Simulation summary

MoOBr on the (110) surface of molybdenum was studied in rev-vdW-DF2, where its shortest molybdenum-molybdenum bond from adsorbate to surface equals 2.43 angstrom, its nearest surface Mo distance from adsorbate Br equals 2.70 angstrom, its nearest surface Mo distance from adsorbate O equals 2.10 angstrom, its molybdenum–bromine bond length in the adsorbate equals 2.53 angstrom and its molybdenum–oxygen bond length in the adsorbate equals 2.10 angstrom.